DFT results

Within PET-OMat-S (machine-learned potential), TiNb3C2N2 (P-6m2, #187) (remark: without LO-TO splitting) is found to have a highest zone-center phonon of 697 cm-1. Within MACE-MPA-0 (machine-learned potential), the hafnium zirconium titanium nitride HfZrTiN3 (Imm2, #44) (remark: without LO-TO splitting) is found to have a highest zone-center phonon of 520 cm-1. Within PBEsol, Ta2Nb3CN4 (I4/mmm, #139) (remark: without LO-TO splitting) is found to have a highest zone-center phonon of 705 cm-1. Within PET-MAD-S 1.6 (machine-learned potential), GaAlNP (R3m, #160) (remark: without LO-TO splitting) is found to have a highest zone-center phonon of 680 cm-1. the titanium iridium oxide TiIrO4 (Cmmm, #65) was studied in SevenNet-l3i5 (machine-learned potential) (remark: without LO-TO splitting), where its highest zone-center phonon equals 730 cm-1. La2FeO2S2 (C2/m, #12) was studied in PET-OMat-S (machine-learned potential) (remark: without LO-TO splitting), where its highest zone-center phonon equals 480 cm-1. Within PET-OMat-S (machine-learned potential), W5Mo2 (C2/m) (remark: without LO-TO splitting) is found to have a highest zone-center phonon of 233 cm-1. HfTiVN3 (P3m1) was studied in PBE (remark: doubtful; without LO-TO splitting), where its highest zone-center phonon equals 564 cm-1. Within MACE-MPA-0 (machine-learned potential), CdMnTe2 (P3m1) (remark: not the ground state; without LO-TO splitting) is found to have a highest zone-center phonon of 164 cm-1. Cd2HgSTe2 (Imm2, #44) was studied in Stillinger-Weber (force field) (remark: without LO-TO splitting), where its highest zone-center phonon equals 343 cm-1. Within PBEsol, chalcopyrite LGSe (remark: without LO-TO splitting) is found to have a highest zone-center phonon of 346 cm-1. Within PET-MAD-S 1.6 (machine-learned potential), ordered BiSbSe1.5Te1.5 (Cm, #8) (remark: without LO-TO splitting) is found to have a highest zone-center phonon of 184 cm-1.